Simulation summary

MACE-MPA-0 (machine-learned potential) gives a neutral vacancy on the Si sublattice (V_{Si}) (site 2 of 2) in Ge1 O8 Si3 [Cmmm] (24-atom host supercell, chemical potentials taken from the elemental phases) a formation enthalpy of 13.46 eV. PBE predicts that a neutral C interstitial in Hf4TiCN4 [Cm] (30-atom cell) has a greatest distance moved by any host atom of 1.288 Å. PBE predicts that the (11-20) C2 Hf1 Si1 surface [R3m] (film thickness 8.2 Å) has an ionisation energy of 3.77 eV. r2SCAN+rVV10 predicts that Pb substituting for Al (6-fold site) in Al2O3 [R3m] (1 in 14) (remark: doubtful: it includes the strain energy of another functional's geometry) has a substitution energy of 6.68 eV. optB88-vdW gives NbSe2 (niobium(IV) selenide) [P6_3/mmc] a DOS near E_F (about ±0.2 eV) of 0.961 states/eV per atom. PBE predicts that the (001) rutile-type calcium dibromide surface (film thickness 6.6 Å) has an ionisation energy of 6.24 eV. PBEsol predicts that orthorhombic platinum monosilicide [Pnma] has a DOS at the Fermi level of 0.218 states/eV per atom. PBEsol gives the (11-20) surface of Ga2AlAs3 [P3m1] (6.0 Å film) a specific surface energy of 0.77 J/m2. PBEsol gives the (001) C54 titanium disilicide surface [Fddd] (film thickness 10.7 Å) (remark: doubtful: it includes the strain energy of another functional's geometry) a specific surface energy of 2.14 J/m2. r2SCAN+D4 gives H4 Li1 Na3 [Pm-3m] a bulk modulus K of 26 GPa. PBEsol predicts that a neutral vacancy on the Sc sublattice (V_{Sc}) in AuCu3-type ScIn3 [Pm-3m] (32-atom host supercell) has an average outward movement of the atoms coordinating the defect site of -0.063 Å and a greatest distance moved by any host atom of 0.063 Å. HSE06@PBE gives a neutral vacancy on the S sublattice (V_{S}) (site 2 of 5) in Mg6 S5 Se1 [P3m1] (36-atom host supercell) a calculated largest gap near E_F of 2.617 eV and a calculated energy of the lowest unoccupied state relative to the highest occupied state of 2.617 eV. PBEsol predicts that Ta2Nb2CN3 [P3m1] has a D_calc of 11.84 g/cm3, an average nearest-neighbor distance of 2.182 Å, a unit-cell parameter a of 2.980 Å, a lattice parameter c of 10.98 Å, a mean separation ⟨d⟩ between nitrogen and its 6 closest neighbors of 2.209 Å and a mean separation ⟨d⟩ between carbon and its 6 closest neighbors of 2.177 Å. RPBE predicts that Al5 Cu1 O8 [Pmna] (remark: doubtful: it includes the strain energy of another functional's geometry) has an enthalpy of formation of -2.41 eV per atom. PBEsol gives an Al atom occupying a Zn lattice site (Al_{Zn}) (site 3 of 3) in In2 O6 Zn3 [R3m] (16.7% Al substitution) a unit-cell parameter a of 3.350 Å, a lattice parameter c of 42.32 Å, an average distance from the dopant site to its 4 nearest neighbors of 1.906 Å and a per-atom volume change ΔV/V_0 of -1.482 %. PBE predicts that C7 N1 Nb8 [P-3m1] has a DOS near E_F (about ±0.4 eV) of 0.459 states/eV per atom and a ΔE_mix vs. P63/mmc NbN and P63/mmc NbC of -8.188 meV atom⁻¹. HSEsol predicts that Ge1 S2 Sb2 Te2 [R3m] has a calculated largest gap near E_F of 0.656 eV and a calculated energy of the lowest unoccupied state relative to the highest occupied state of 0.656 eV. PBEsol predicts that the (100) Ga2 In1 N3 surface [Cmc2_1] (film thickness 14.9 Å) has an EA of 4.94 eV. LDA gives In3GaScAlN6 [Cm] (remark: doubtful: it includes the strain energy of another functional's geometry) an enthalpy of formation of -0.75 eV per atom. PW91 gives an As atom occupying a C lattice site (As_{C}) (site 1 of 3) in 6H-carborundum (1 out of 24) (remark: doubtful: it includes the strain energy of another functional's geometry) a substitution energy of 4.17 eV. RPBE gives the (001) surface of GeSiO4 [P21/c] (9.4 Å film) (remark: doubtful: it includes the strain energy of another functional's geometry) a specific surface energy of 1.04 J/m2. PBEsol predicts that the (311) surface of PdAl2 [Fm-3m] (3.6 Å film) has a WF of 4.24 eV. HSE06 predicts that a Sr atom occupying a Ba lattice site (Sr_{Ba}) (4-fold site) in Ba2 Ge1 [Pnma] (12.5% Sr substitution) has a calculated largest gap near E_F of 0.326 eV and a calculated energy of the lowest unoccupied state relative to the highest occupied state of 0.326 eV. PBE predicts that the (010) Al2 As1 P1 surface [Pmc2_1] (film thickness 6.8 Å) has an ionisation energy of 5.33 eV. PBE+D3 predicts that a (100) slab of SnO2 (stannic oxide) [I4/m] (film thickness 10.8 Å) (remark: doubtful: it includes the strain energy of another functional's geometry) has a specific surface energy of 0.87 J/m2. r2SCAN+rVV10 gives C1 Hf4 N1 [Cmmm] a DOS near E_F (about ±0.2 eV) of 0.408 states/eV per atom. SevenNet-0 (machine-learned potential) gives Si3Ge2Sn [P3m1] (remark: without LO-TO splitting) a highest Γ-point phonon frequency of 406 cm⁻¹. As measured, Si3N4 (amorphous) has a band gap of 5.0 eV (approximate value). PBEsol+D3(BJ) gives β-trisilicon tetranitride a calculated largest gap near E_F of 4.107 eV and a calculated energy of the lowest unoccupied state relative to the highest occupied state of 4.107 eV. LDA gives the neutral Li interstitial (Li_{i}) in In2 N1 P1 [P3m1] (36-atom host supercell) a DOS near E_F (about ±0.4 eV) of 0.094 states/eV per atom. PBEsol predicts that Sb2NbVO10 [Pm] has a mean atomic volume of 14.7 A^3/atom. PBE0@PBE predicts that the (010) surface of Al4PAs3 [Cm] (4.0 Å film) has an EA of 3.07 eV. HSE06 gives a (100) slab of CrNbO4 (chromium orthoniobate) [I-4m2] (film thickness 3.9 Å) (remark: doubtful: this k-mesh is coarse for a metal) an ionisation energy of 7.16 eV.